DFT results

| crystal | space group | case | functional | remark | result |
|---|---|---|---|---|---|
| Ta4N5 | I4/m | interstitial Zr | RPBE on r²SCAN geometries | not checked against measurements; it pushes an atom of Ta off its site | E_sol(Zr) vs. bulk Zr -0.38 eV |
| NbB2 | P6/mmm | Bi on B's site | r2SCAN | not checked against measurements; the ideal crystal is unstable in this method | solution energy of Bi relative to bulk Bi and bulk B 12.16 eV |
| non-crystalline GeSe2 | - | one N2 molecule, at one cell's lowest site, centred 1.89 Å from the nearest atom of the undisturbed glass, closest contact N to Se 3.34 Å | rev-vdW-DF2 on r²SCAN+rVV10 geometries | not checked against measurements; a learned potential made the glass; counted from a lower form of the glass | binding energy of the dissolved species in the host (free gas as zero, negative if bound) -0.18 eV |
| tetragonal IrO2 | P42/mnm | point defect N_i, most stable site, N takes a site of O and pushes that atom out, N next to 1 O, host O displaced off the lattice sites, N taken from N2 gas | RPBE on rescaled r²SCAN geometries | not checked against measurements | solution energy E_sol excluding zero-point energy 4.18 eV; E_sol incl. r2SCAN ZPE 4.24 eV |
| cubic RuAl | Pm-3m | point defect Zr_Al, rich limits set by the pure elements or spontaneous vacancies, ignoring other compounds | optB86b-vdW on r²SCAN geometries | not checked against measurements | solution energy of Zr under Ru-rich conditions, relative to bulk Zr -1.34 eV; solution energy of Zr under Al-rich conditions, relative to bulk Zr -0.08 eV |
| cubic IrAl | Pm-3m | point defect Ru_Ir | RPBE on r²SCAN geometries | not checked against measurements | solution energy of Ru relative to bulk Ru and bulk Ir -0.24 eV |
| NbC | Fm-3m | interstitial O, most stable site, O takes a site of C and pushes that atom out, O next to 6 Nb and 1 C, host C displaced off the lattice sites, O taken from H2O with release of H2 | r2SCAN | not checked against measurements; the defect's cell may have distorted, which slightly raises its energy | solution energy E_sol excluding zero-point energy 3.82 eV; heat of solution with zero-point correction 3.58 eV |
| hexagonal TaN | P-6m2 | point defect Br_i, most stable site, Br takes a site of N and pushes that atom out, Br next to 6 N and 6 Ta, host N displaced off the lattice sites, Br taken from HBr with release of H2 | PBEsol on rescaled r²SCAN geometries | not checked against measurements; the small cell strains the interstitial, raising its energy | solution energy E_sol excluding zero-point energy 11.89 eV; E_sol incl. r2SCAN ZPE 11.92 eV |
| cubic RhAl | Pm-3m | point defect Na_Al | optB86b-vdW on r²SCAN geometries | not checked against measurements | solution energy of Na relative to bulk Na and bulk Al 2.18 eV |
| cubic RuTi | Pm-3m | point defect Au_Ru | optB86b-vdW on r²SCAN geometries | not checked against measurements | solution energy of Au relative to bulk Au and bulk Ru 1.49 eV |
| cubic ScAl | Pm-3m | point defect La_Al | RPBE on r²SCAN geometries | not checked against measurements; may not be converged with the cell's size | solution energy of La relative to bulk La and bulk Al 2.57 eV |
| orthorhombic Ni2Si | Pnma | point defect Li_Si, rich limits set by the pure elements or spontaneous vacancies, ignoring other compounds | RPBE on r²SCAN geometries | not checked against measurements | solution energy of Li under Ni-rich conditions, relative to bulk Li -0.75 eV; solution energy of Li under Si-rich conditions, relative to bulk Li 0.80 eV |